When the (11$\bar{2}$0) facet of Na$_{2}$K$_{3}$RbAs$_{2}$ (space group P3m1) (thickness t = 13.3 Å) is calculated with HSE06, the surface energy is 0.3 J/m2.
We ran HSE06 on the (100) facet of AlPtLu (space group Pnma) (thickness t = 10.0 Å) (remark: doubtful: it includes the strain energy of another functional's geometry) and found that its surface energy is 1.6 J/m2.
When the (100) facet of Al$_{8}$Mo$_{3}$ (space group C2/m) (thickness t = 4.5 Å) is calculated with HSEsol (remark: doubtful: it includes the strain energy of another functional's geometry), the surface energy is 2.4 J/m2.
When the (101) surface of Li6S2Se (space group I4/mmm) (15.8 Å film) is calculated with PBEsol, the surface energy is 0.5 J/m2.
When the (110) facet of Ga$_{2}$Ag$_{7}$Au$_{2}$ (space group C2/m) (thickness t = 9.3 Å) is calculated with OFR2 (remark: doubtful: it includes the strain energy of another functional's geometry), the surface energy is 0.9 J/m2.
We ran HSE06 on the (110) facet of Au$_{3}$RhHf$_{2}$ (space group P4mm) (thickness t = 9.8 Å) (remark: doubtful: it includes the strain energy of another functional's geometry) and found that its surface energy is 1.5 J/m2.
We ran r2SCAN on the (001) facet of InPt$_{8}$ (space group I4/mmm) (thickness t = 7.9 Å) and found that its surface energy is 1.9 J/m2.
When the (100) facet of BaBF$_{5}$ (space group Pmn2$_{1}$) (thickness t = 7.4 Å) is calculated with r2SCAN, the surface energy is 0.5 J/m2.
We ran HISS on the (10$\bar{1}$0) facet of MoZrN$_{2}$ (space group P31m) (thickness t = 6.0 Å) (remark: doubtful: it includes the strain energy of another functional's geometry) and found that its surface energy is 3.3 J/m2.
When the (001) facet of SnMnCs$_{2}$Te$_{4}$ (space group Fddd) (thickness t = 12.7 Å) is calculated with PBEsol, the surface energy is 0.1 J/m2.
When a (110) slab of Zr2Pt2AlBi (space group I-42d) (4.5 Å film) is calculated with PBEsol, the surface energy is 1.7 J/m2.
When the (110) surface of ScTiCu4Al2 (space group I41/amd) (4.3 Å film) is calculated with PBEsol, the surface energy is 1.8 J/m2.